{"formula": "Cs₄InSbCl₁₂", "sg": "#123", "xc": "r2SCAN+rVV10", "electron effective mass [m_e]": 1.40}